DFT results

- HfTi5N6 (C2/m), (100) surface, 4.5 Å film: r²SCAN mean density of states in a window of roughly ±0.2 eV centred on E_F 0.443 states/eV per atom